DFT results

According to r2SCAN+rVV10, a free-standing HfO$_{2}$ slab (parent phase: polar orthorhombic Pca21, orientation: (111), cation layers: 3) (polar c axis, 1 O²⁻ moved from the negative face to the positive face per 1×2 surface supercell of 90 Å²) (remark: not checked against measurements) has an energy of the modified slab minus that of the bare slab, per pair of charges added to the faces of -0.259 eV, a vacuum level difference between the polar faces (positive minus negative) of 0.18 eV and a change in ionization potential relative to the bare film (from the bulk VBM, averaged over both surfaces) of -0.07 eV.
At the r2SCAN level, a Ga atom (bonded to 4 O; 2.71 Å from the defect) at interstitial H (charge -1; as a hydroxyl; nearest metals Ga at 2.4 Å, Zn at 2.7 Å, Ga at 2.7 Å, Ga at 3.0 Å and Zn at 3.1 Å) in amorphous GaZnO_x (Ga/Zn = 2/1) (remark: such values missed their lab check; a learned potential made the glass; metals trap two of the electrons) shows a C_Q(⁷¹Ga) of 7.9 MHz and a η$_{Q}$ of 0.38.
At the PBEsol on HSE06 geometries level, Hf on Al's site next to Y on Al's site in wurtzite AlN in P63mc (charge 0, spin 1/2, about C1 symmetry, nucleus: Y with 5 N at 2.16 to 2.99 Å, part of the defect, 3.1 Å from the atom with the most spin) (remark: hardly checked against measurements for such a metal; the isotropic part lacks core polarization) shows an isotropic part of the ⁸⁹Y hyperfine tensor of -22.2 MHz and an A$_{dip}$(⁸⁹Y) (A∥ = A$_{iso}$ + 2A_dip) of -10.2 MHz.
According to DD-r2SCAN, a Mg$_{\mathrm{In}}$ center in bixbyite In$_{2}$O$_{3}$ (indium site having 6 oxygen neighbours, mean distance 2.19 Å, excess of spin-up over spin-down worth 2 μB at charge +1 and 1 μB at charge 0) (remark: the same atoms are lower as another defect; such values missed their lab check) has a vertical emission energy for radiative capture of an electron by the defect in charge state +1 of 1.25 eV.